DFT results

K2C4O2S2·2H2O (P21/c) | r²SCAN+rVV10 | elastic constant (C11) 37.1 GPa | elastic constant (C12) 14.8 GPa | elastic constant (C13) 11.7 GPa | elastic constant (C22) 24.7 GPa | elastic constant (C23) 12.9 GPa | elastic constant (C33) 24.8 GPa
LaPdAgSn2 (P4/nmm) | r²SCAN | quadrupole coupling size (Pd) 18.6 MHz | highest NQR line (Pd) 5.58 MHz | field gradient Vzz (Ag) -3.44 ×10²¹ V/m² | field gradient's asymmetry (Ag) 0.00
Sr3MnTa2O9 (P-3m1, trigonal) | r²SCAN+U | net magnetic moment 0.00 μB/atom
Y2ZrPd9 (P4/mmm, tetragonal) | r²SCAN | field gradient Vzz (Zr) -0.73 ×10²¹ V/m² | field gradient's asymmetry (Zr) 0.00 | quadrupole coupling size (Zr) 3.10 MHz | highest NQR line (Zr) 0.931 MHz
NbMnSi (P-62m, hexagonal) | r²SCAN | quadrupole coupling size (Mn) 6.91 MHz | highest NQR line (Mn) 2.00 MHz
(NH4)2Ni(H2P2O7)2·2H2O (P-1) | r²SCAN+U+rVV10 | mean Bader charge (N) -1.18 e | mean Bader charge (H) 0.58 e | mean Bader charge (Ni) 1.44 e | mean Bader charge (P) 3.87 e | mean Bader charge (O) -1.49 e
Ba2CaPt2 (P4/mbm, tetragonal) | r²SCAN | unscreened plasma energy of free electrons 1.72 eV | least unscreened plasma energy over polarisations 1.33 eV | lowest plasmon 7.29 eV | sunlight absorbed by an opaque piece 57 % | daylight through a 10 nm film 40 % | width of hyperbolic range 0.00 eV
PbCr3(BO3)4 (R32, rhombohedral) | HSE06 | calculated least direct gap 0.75 eV
AgCr(SeO3)2 (Pna2_1, orthorhombic) | r²SCAN+U | calculated band gap 2.66 eV
MgCrV(PO4)2F2 (P1, triclinic) | r²SCAN+U | Curie Weiss temperature 6.4 K
Pd5AuAs (P4/mmm) | r²SCAN | interband ε2 (3 eV) 13 | interband ε2 (5 eV) 5.6
La2Pd12Si7 (P-3, trigonal) | r²SCAN | permittivity at 633 nm (ε1) -2.8 | permittivity at 633 nm (ε2) 16
LaZn2Al4 (Cmmm, orthorhombic) | r²SCAN | mean Bader basin volume (La) 23.0 Å³ | mean Bader basin volume (Zn) 21.8 Å³ | mean Bader basin volume (Al) 16.2 Å³
Sr2Ag3InAl4 (P-4m2, tetragonal) | r²SCAN | resistivity times mean free path along worst axis 23.5 ×10⁻¹⁶ Ω m²
TaNi6Zn (P4/mmm, tetragonal) | r²SCAN | permittivity at 633 nm (ε1) -13 | permittivity at 633 nm (ε2) 42
SrGa2S4 (Fddd) | r²SCAN | bulk modulus 43 GPa
CaYAg2 (P4/mmm, tetragonal) | r²SCAN | shear modulus 22.0 GPa | Young's modulus 57.7 GPa | Poisson ratio 0.31 | density 5.83 g/cm³ | hydrostatic bulk modulus 50.6 GPa | universal anisotropy index 0.15
TmNiC2 (Amm2) | r²SCAN (remark: metallic, and in good metals electrons carry most of the heat) | bulk over shear modulus 1.61 | longitudinal sound speed 5.99 km/s | transverse sound speed 3.49 km/s | mean sound speed 3.87 km/s | Debye temperature 510 K | minimum lattice thermal conductivity 1.4 W/(m K)
Cs2Cd3Cl8 (C2/m, monoclinic) | r²SCAN+rVV10 | electron mass (along b) 0.42 m_e | electron mass (at 6° from c) 0.49 m_e | electron mass (at 6° from the normal to the bc plane) 0.54 m_e
CoNbTe5 (Cmcm, orthorhombic) | r²SCAN+rVV10 | bulk modulus 42 GPa
BaYAgSeS2 (Cmcm, orthorhombic) | r²SCAN+rVV10 | electron density of states mass 0.90 m_e | effective density of conduction states at 300 K 2.1e+19 per cm³ | distance to the next conduction band 0.33 eV | hole mass 0.84 m_e | hole density of states mass 1.0 m_e | effective density of valence states at 300 K 2.5e+19 per cm³
C2H10CeCl3O3 (P-1) | r²SCAN+rVV10 | elastic constant (C44) 7.9 GPa | elastic constant (C55) 3.4 GPa | elastic constant (C66) 14.2 GPa | elastic constant (C14) 0.8 GPa | elastic constant (C15) 3.0 GPa | elastic constant (C16) 5.9 GPa
PbTmCuSe3 (Pnma, orthorhombic) | r²SCAN | electron mass (along b) 0.44 m_e | electron mass (along c) 0.49 m_e | electron mass (along a) 1.1 m_e
Fe2TiSi (P4/mmm, tetragonal) | r²SCAN | field gradient Vzz (Fe) -2.05 ×10²¹ V/m² | field gradient's asymmetry (Fe) 0.95 | field gradient Vzz (Ti) -2.31 ×10²¹ V/m² | field gradient's asymmetry (Ti) 0.00 | quadrupole coupling size (Ti) 13.8 MHz | highest NQR line (Ti) 2.96 MHz